Calculated properties

Q: What does DFT (PBEsol) give for rock-salt CaSe (space group Fm3̄m)?
A: The full-QHA α_V/3 at 300 K (PBEsol) is 15.9 ppm/K and the proportion of the expansion from γ > 0 modes offset by γ < 0 modes at 300 K in PBEsol is 0.0 %.